First-principles data

[DD-RSH-CAM] CaF2 (space group Fm-3m), interstitial C: distance between C and its nearest neighbor Ca in the -4 charge state = 2.21 angstrom